DFT results

formula & symmetry & system & functional & remark & result \\
\hline
antimony telluride (Sb$_{2}$Te$_{3}$) & - & struck Sb lattice atom, tetradymite structure, 6-fold coordinated by Te, 140-atom supercell at 0 K, r2SCAN+rVV10 lattice constants, recoil ~3° from [10$\bar{1}$0] and 42° from a bond direction, impact parameter 2.1 Å with the Te atom 2.4 Å ahead, single trajectory at 9.95 eV recoil energy & RPBE on r²SCAN geometries & not checked against measurements & stored energy of the relaxed damage 1.15 eV \\
hafnium oxide (HfO$_{2}$) & - & struck O lattice atom, baddeleyite-type monoclinic cell, a < b < c, β = 99°, recoil atom bonded to 4 Hf, 192-atom supercell at 0 K, PKA direction [1 0.58 -0.25], 31° off the direction to a bonded neighbour, impact parameter 1.0 Å to the O atom 2.8 Å ahead, single trajectory, PKA energy 35.7 eV & RPBE on r²SCAN geometries & not checked against measurements & stored energy of the relaxed damage 5.23 eV \\
ordered In$_{0.5}$Ga$_{0.5}$As & - & struck As lattice atom, zinc blende with CuAu ordering, recoil atom bonded to 2 Ga and 2 In, 144-atom cell, T = 0 K, recoil about 3° off [1$\bar{1}$$\bar{1}$], 66° away from the closest nearest-neighbour bond direction, passing 2.3 Å from the As atom 3.7 Å ahead, one MD trajectory, recoil energy 10.9 eV & RPBE on r²SCAN geometries & not checked against measurements & stored energy of the relaxed damage 5.08 eV \\
GaN & P63mc & recoiling N atom, wurtzite structure, bonded to 4 Ga, 192-atom cell at 0 K, kicked along [-0.37 1 -0.63 0.32], 20° from pointing at a bonded neighbour, on a line that passes 0.7 Å from the Ga atom 1.8 Å ahead & r²SCAN molecular dynamics & not checked against measurements & stored defect energy after relaxation (29.7 eV PKA) 7.48 eV \\
boron nitride (BN) & - & struck N lattice atom, hexagonal BN structure, atom with 3 B neighbours, 192 atoms at 0 K, lattice from r2SCAN+rVV10, recoil direction [0 -1 1 0.32] (63° from a bond), passing 1.2 Å from the B atom 2.6 Å along the path, one run with a 24.8 eV recoil & RPBE on r²SCAN geometries & not checked against measurements & stored energy of the relaxed damage 10.56 eV \\